Calculated properties

| Formula | Case | Theory | Minimum tin–chlorine Wiberg bond index | Highest Wiberg bond index (WBI) between Sn and Cl | Wiberg bond order of the Sn–hydroxide bond | Sn–O(H2O) WBI |
|---|---|---|---|---|---|---|
| neutral complex [SnCl3(OH)(H2O)2] in water | singlet octahedral complex | ωB97M-V/SMD//B3LYP-D4 with no outer waters | 0.68 | 0.69 | 0.61 | 0.28 |